Simulation summary

1. YLuNi2Sb2 in P-4m2: PBE0 (remark: doubtful: it includes the strain energy of another functional's geometry) energy of mixing ΔE_mix (reference states: LuNiSb and YNiSb, both in space group F-43m) 1.613 meV/atom